## TaAlN$_{2}$O(010) (space group Cc, monoclinic), 12.2 Å slab
vdW-DF-cx results
electron affinity χ: 3.58 eV

## Li$_{4}$Na$_{3}$RbO$_{4}$ (space group Pm, monoclinic)
SevenNet-0 (machine-learned potential) results
G$_{Hill}$: 17.31 GPa
VRH Young's modulus: 42.06 GPa
frequency of the highest optical mode at Γ in the computed cell: 787.0 cm⁻¹
Poisson's ratio (Hill): 0.215
polycrystalline longitudinal sound velocity: 4.372 km s⁻¹
transverse acoustic velocity v$_{T}$ in polycrystalline form: 2.635 km s⁻¹

## bixbyite Gd$_{2}$O$_{3}$, Cl-for-O substitution, 1 of 24 replaced
SevenNet-0+D3(BJ) (machine-learned potential) results
ΔE$_{sub}$: 2.80 eV

## AgLi$_{2}$ (space group R3m, rhombohedral)
DFT (PBE) results
calculated energy gap: 0.00 eV

## B11 AgTi, In-for-Ag substitution, 6.25% In-doped
r2SCAN meta-GGA results
lattice constant a: 2.909 Å
lattice parameter c: 8.164 Å
mean dopant-site bond length (CN = 12): 2.949 Å
volume change per atom: 0.827 %

## WSe$_{2}$ (space group P6$_{3}$/mmc, hexagonal), neutral Li interstitial defect, biaxial ε$_{∥}$ = -4.5% on (0001), 24 atoms/cell
rev-vdW-DF2 results
calculated largest E$_{g}$ near the Fermi energy: 0.856 eV
calculated energy of the lowest unoccupied state relative to the highest occupied state: 0.000 eV
lab value: undoped WSe2 (2H, P63/mmc): band gap 1.2 eV (bulk, indirect)

## rock-salt PbTe(001) (space group Fm-3m, cubic), 16.1 Å slab
r2SCAN meta-GGA results
average distance from each atom to its closest neighbor: 3.141 Å
vertical distance between the film's topmost and bottommost nuclei: 13.03 Å
shortest nearest-neighbor distance: 3.074 Å

## alpha-GeTe(11-20) (space group R3m, rhombohedral), 4.2 Å slab
DFT (PBEsol) results
calculated direct band gap: 0.603 eV

## Pd$_{3}$Pt$_{3}$SiGe$_{2}$ (space group P-6, hexagonal)
MS2 results
remark: doubtful: it includes the strain energy of another functional's geometry
ΔE$_{mix}$ vs. P-62m PtPdSi and P-62m PtPdGe: 7.858 meV per atom

## CdS (space group I-4m2, tetragonal), Cl-for-S substitution, doped at 1 in 16, biaxially strained by -0.5% in the (001) plane
MACE-MPA-0 (machine-learned potential) results
ΔE$_{sub}$: -0.22 eV

## L12 Pt$_{3}$Mn(111), 6.7 Å slab
PW91 results
magnetic moment per atom: 1.16 μB per atom

## CsCl-type LiHg (space group Pm-3m), (110) surface, 6.9 Å film
DFT-LDA results
specific surface energy: 0.72 J m⁻²

## Mg3ZnO4 (space group Pm-3m), neutral Mg vacancy, 32-atom cell
LAK results
remark: doubtful: the moment doesn't fit the electron count, so bands are partly filled on this k-mesh
net spin magnetic moment per cell: 0.890 μB
max. atomic spin moment m$_{s}$: 0.058 μB

## B$_{2}$NP(11-20) (space group R3m, rhombohedral), 7.3 Å slab
revPBE results
electron affinity χ: 4.69 eV

## α-SnO (space group P4/nmm, tetragonal), neutral Sn vacancy defect, -0.75% biaxial (001) strain, 32-atom supercell, O-rich conditions
DFT-LDA results
remark: doubtful: it includes the strain energy of another functional's geometry
formation enthalpy: -0.65 eV

## Pb$_{2}$MgO$_{3}$ (space group P4mm, tetragonal), As-for-O substitution (site 3 of 3), 8.33% As-doped
rev-vdW-DF2 results
remark: doubtful: the moment doesn't fit the electron count, so bands are partly filled on this k-mesh
calculated energy of the lowest unoccupied state relative to the highest occupied state: 0.000 eV

## rhombohedral BN, two-dimensional crystal, 1L
DFT-LDA results
ionization potential: 6.08 eV

## CdMg$_{5}$O$_{6}$ (space group C2/m, monoclinic), neutral Mg vacancy defect (site 2 of 3), periodic cell with 24 atoms
PBE0 results
remark: doubtful: the step to a band edge, which was taken from another method's bands, may not hold here
calculated energy of the lowest unoccupied state relative to the highest occupied state: 0.000 eV

## GaCuS$_{2}$(11-20) (space group P3m1, trigonal), 5.6 Å slab
DFT (PBEsol) results
average distance from each atom to its closest neighbor: 2.224 Å
vertical distance between the film's topmost and bottommost nuclei: 4.338 Å
shortest nearest-neighbor distance: 2.155 Å

## cuprite Cu$_{2}$O
HSE06 hybrid DFT results
calculated energy gap: 1.92 eV
lab value: band gap 2.17 eV (cuprite)

## ZnMg$_{2}$CdSe$_{4}$ (space group P-42m, tetragonal)
DFT (PBE) results
bulk elastic modulus: 48 GPa

## CdSnTe2 (space group P2/m), neutral Sn-on-Te antisite (site 4 of 4), 24-atom cell
DFT (PBE) results
N(E) within ~0.4 eV of E$_{F}$: 0.308 states/eV per atom

## Sn$_{2}$CaSrO$_{6}$ (space group Fm-3m, cubic)
PBE+D3 results
electron effective mass: 0.17 mₑ

## Sn$_{2}$Ge$_{2}$SSe$_{3}$ (space group Pm, monoclinic)
DFT-LDA results
hole effective mass (harmonic mean over directions): 0.402 mₑ

## NiFeB$_{2}$(100) (space group Pmn2$_{1}$, orthorhombic), 7.7 Å slab
DFT (PBE) results
remark: doubtful
N(E) within ~0.2 eV of E$_{F}$: 0.450 states/eV per atom

## TaErO$_{4}$ (space group I-4m2, tetragonal)
DFT (PBEsol) results
N(E) within ~0.2 eV of E$_{F}$: 1.070 states/eV per atom
spin polarisation of the electronic states near the Fermi level: -100 %
max. atomic spin moment m$_{s}$: 2.860 μB

## ReCoP (space group Pnma), (010) surface, 3.8 Å film
DFT (PBE) results
electron work function: 5.08 eV

## Cr$_{2}$CdSe$_{4}$ spinel, neutral interstitial Se, pure-element reservoirs, 28-atom supercell
rSCAN results
remark: doubtful: it includes the strain energy of another functional's geometry
formation enthalpy: 2.49 eV

## Ni3Sn2Sb2 (space group C2/m), (001) surface, 15.1 Å film
DFT (PBE) results
N(E) within ~0.2 eV of E$_{F}$: 0.443 states/eV per atom

## MgSiN2 (space group R-3m), (11-20) surface, 4.2 Å film
DFT-LDA results
remark: doubtful: it includes the strain energy of another functional's geometry
specific surface energy: 3.06 J m⁻²

## Ta2O5 (space group Cmmm), (010) surface, 19.7 Å film
r2SCAN meta-GGA results
specific surface energy: 0.79 J m⁻²

## Ba$_{2}$N (space group R-3m, rhombohedral), neutral Ba vacancy defect, 36-atom simulation cell, Ba-rich chemical potentials
DFT (PBE) results
remark: doubtful: it includes the strain energy of another functional's geometry
formation enthalpy: 0.71 eV